transition-state theory on rev-vdW-DF2//r2SCAN+rVV10 gives the reaction [C7H17NO2Si]H* + HfCl4 → [C7H17NO2Si]HfCl3* + HCl at a full inhibitor layer of (3-aminopropyl)triethoxysilane (bound by APTES + H* → SiC7H18NO2* + C2H6O; 1.4 per nm²) on amorphous SiO2 with 4.1 OH per 100 Å² of surface (surface cell area 1.45 nm², p = 10 Pa) (remark: not checked against measurements; from a constrained structure, not a true saddle; one patch of a glass that a learned potential made; the products lie above the transition state; the slab has a lower form; with estimated vibrations) a log10 of the site-normalised net rate (s⁻¹) at 150 °C, parallel reactions not considered of -4.8, a log10 of the site-normalised net rate (s⁻¹) at 250 °C, parallel reactions not considered of -3.7 and a log10 of the site-normalised net rate (s⁻¹) at 350 °C, parallel reactions not considered of -3.1.

transition-state theory on HSE06-D3(BJ)//r2SCAN+rVV10 predicts that the reaction CF3COOH → O2CCF3* + H* (opening one of the surface's Si-N bonds) on amorphous Si3N4 with 4.3 NH2 and 4.3 NH per nm² (1.16 nm² cell, gas at 10 Pa) (remark: r2SCAN+rVV10 missed its lab check on sticking probabilities; its edge-sharing tetrahedra may be unusually reactive; one patch of a glass that a learned potential made; the product can fall back, so it assumes a further step that takes 1 s; the slab has a lower form; with estimated vibrations) has a log10 of the site-normalised net rate (s⁻¹) at 150 °C, parallel reactions not considered of 2.0, a log10 of the site-normalised net rate (s⁻¹) at 250 °C, parallel reactions not considered of -1.0, a log10 of the site-normalised net rate (s⁻¹) at 350 °C, parallel reactions not considered of -3.0 and a log10 of the site-normalised net rate (s⁻¹) at 450 °C, parallel reactions not considered of -4.5.

transition-state theory on HSE06-D3(BJ)//r2SCAN+rVV10 predicts that the reaction [C5H7O2]* + Hf(MeCp)2Me(OMe) → Me* + [C5H7O2]Hf(MeCp)2(OMe)* (Hf(MeCp)2Me(OMe) = methoxo(methyl)bis(methylcyclopentadienyl)hafnium) at a full inhibitor layer of acetylacetone (enol) (bound by Hacac + OH* → C5H7O2* + H2O; 3.3 per nm²), less one molecule per cell, on amorphous HfO2 with 6.7 OH per 100 Å² of surface (surface cell area 1.19 nm², p = 10 Pa) (remark: not checked against measurements; a product has no bond to the surface, and might desorb; one patch of a glass that a learned potential made; the product can fall back, so it assumes a further step that takes 1 s; with estimated vibrations) has a log10 of the site-normalised net rate (s⁻¹) at 150 °C, parallel reactions not considered of -22.9, a log10 of the site-normalised net rate (s⁻¹) at 250 °C, parallel reactions not considered of -20.1 and a log10 of the site-normalised net rate (s⁻¹) at 350 °C, parallel reactions not considered of -19.5.

transition-state theory on optB88-vdW//r2SCAN+rVV10 gives the reaction OH* + BuSH → SBu* + H2O (BuSH = butanethiol) on TiN(111) surface with a full O monolayer at bulk-continuation N sites, one in three O present as O-H (surface cell area 0.93 nm², p = 10 Pa) (remark: r2SCAN+rVV10 missed its lab check on sticking probabilities) a log10 of the site-normalised net rate (s⁻¹) at 150 °C, parallel reactions not considered of -26.5, a log10 of the site-normalised net rate (s⁻¹) at 250 °C, parallel reactions not considered of -21.7, a log10 of the site-normalised net rate (s⁻¹) at 350 °C, parallel reactions not considered of -18.4 and a log10 of the site-normalised net rate (s⁻¹) at 450 °C, parallel reactions not considered of -16.0.

transition-state theory on r2SCAN+rVV10 predicts that the reaction O-[C4H12NSi]* + Mo(NtBu)2(NMe2)2 → O-Mo(NtBu)2(NMe2)* + [C4H12NSi]NMe2 (Mo(NtBu)2(NMe2)2 = bis(tert-butylimido)bis(dimethylamido)molybdenum) at a full inhibitor layer of bis(dimethylamino)dimethylsilane (bound by SiMe2(NMe2)2 + H* → SiC4H12N* + C2H7N; 1.8 per nm²) on amorphous Al2O3 with 7.2 OH per 100 Å² of surface (surface cell area 1.11 nm², p = 10 Pa) (remark: not checked against measurements; a higher saddle may lie on the way; an unconfirmed saddle; crowded by its periodic images; one patch of a glass that a learned potential made; the separated products may be too high; the slab has a lower form; with estimated vibrations) has a log10 of the site-normalised net rate (s⁻¹) at 150 °C, parallel reactions not considered of -39.7, a log10 of the site-normalised net rate (s⁻¹) at 250 °C, parallel reactions not considered of -33.4 and a log10 of the site-normalised net rate (s⁻¹) at 350 °C, parallel reactions not considered of -29.0.

transition-state theory on optB88-vdW//r2SCAN+rVV10 predicts that the reaction HCOOH → O2CH* + H* (by O-H scission) on clean (111) surface of copper (surface cell area 0.88 nm², p = 10 Pa) (remark: r2SCAN+rVV10 missed its lab check on sticking probabilities; assumes that the H is carried off) has a log10 of the site-normalised net rate (s⁻¹) at 150 °C, parallel reactions not considered of 0.3, a log10 of the site-normalised net rate (s⁻¹) at 250 °C, parallel reactions not considered of 0.5, a log10 of the site-normalised net rate (s⁻¹) at 350 °C, parallel reactions not considered of 0.6 and a log10 of the site-normalised net rate (s⁻¹) at 450 °C, parallel reactions not considered of 0.7.

transition-state theory on r2SCAN+rVV10 gives the reaction RuO4 → RuO3* + O* at a full inhibitor layer of ethanol (bound by EtOH → C2H5O* + ½ H2; 5.7 per nm²), less one molecule per cell, on bare Ru(0001) (1.57 nm² cell, gas at 10 Pa) (remark: not checked against measurements; an unconfirmed saddle; other bonds change too; the adsorbed precursor is ionized, so this holds only at about one per cell; the inhibitors move aside, over an unknown barrier; with estimated vibrations) a log10 of the site-normalised net rate (s⁻¹) at 150 °C, parallel reactions not considered of 4.3, a log10 of the site-normalised net rate (s⁻¹) at 250 °C, parallel reactions not considered of 4.3 and a log10 of the site-normalised net rate (s⁻¹) at 350 °C, parallel reactions not considered of 4.2.

transition-state theory on optB88-vdW//r2SCAN+rVV10 predicts that the reaction Ru(EtCp)2 → C14H17Ru* + H* (by C-H scission; Ru(EtCp)2 = bis(ethylcyclopentadienyl)ruthenium) at a full inhibitor layer of pyridine (bound by pyridine → C5H4N* + ½ H2; 4.6 per nm²) on clean (110) surface of molybdenum (surface cell area 1.54 nm², p = 10 Pa) (remark: not checked against measurements; assumes that the H is carried off; the inhibitors move aside, over an unknown barrier; with estimated vibrations) has a log10 of the site-normalised net rate (s⁻¹) at 150 °C, parallel reactions not considered of -12.1, a log10 of the site-normalised net rate (s⁻¹) at 250 °C, parallel reactions not considered of -10.1 and a log10 of the site-normalised net rate (s⁻¹) at 350 °C, parallel reactions not considered of -8.6.